Cs2CaMgF6 [Fm-3m] was studied in r2SCAN+D3(BJ), where its static dielectric constant κ equals 6.6.

Hf2SnS6 [C2/m] was studied in HSE06, where its calculated electronic band gap equals 1.56 eV.

SrInN [P4/nmm] was studied in optB86b-vdW, where its E_form equals -0.60 eV/atom.

Within PET-MAD-S 1.6 (machine-learned potential), LiScRhAs [F-43m] (remark: without LO-TO splitting) is found to have a highest-frequency Γ mode without LO–TO splitting of 356 cm⁻¹.